First-principles data

[G0W0 from r2SCAN, with spin-orbit coupling where it matters, at 300 K] AcAlO3 (Pm-3m): density-of-states mass of the holes by G0W0 = 2.68 mₑ
[r²SCAN] Sn2Sb2Te5 (P-3m1), (0001) surface: ionization potential = 4.93 eV
[r²SCAN] alpha-beryllium hydride (Ibam): formation energy = -0.09 eV/atom [measured: BeH2 (phase not stated): formation enthalpy = -4.55 kcal/mol (298 K)]
[PBE0] Ba4Hf3O10 (I4/mmm): formation energy = -3.39 eV/atom
[r²SCAN] langasite-type La3Zn3Ge2SbO14, (10-10) surface plane: ionization potential = 5.95 eV
[HSE06] MgAl10GeN12 (P-42m): density = 3.49 g/cm³, energy above competing phases = 40 meV/atom
[G0W0 from r2SCAN] Sc3SnB (Pm-3m): lifetime of electrons at 2 eV by G0W0 = 6.55 fs, inelastic mean free path of electrons at 2 eV by G0W0 = 1.3 nm, inelastic mean free path of electrons at 5 eV by G0W0 = 0.3 nm, lifetime of holes at 2 eV by G0W0 = 4.3 fs, inelastic mean free path of holes at 2 eV by G0W0 = 2.2 nm
[r2SCANh, of the electrons alone, at long wavelengths] Ba3In2O6 (I4/mmm): birefringence = 0.050, refractive index = 1.997